Computed values

* rhombohedral CrNbCN [R3m]: SCAN mean Fermi velocity ⟨vF⟩ 5.751 10⁵ m/s, largest local magnetic moment (spin contribution) 2.461 μB
* orthorhombic Pt₅NiGe₃Si [Amm2], -2% uniaxial strain along [100]: DFT (PBEsol) volume per atom 15.2 Å³/atom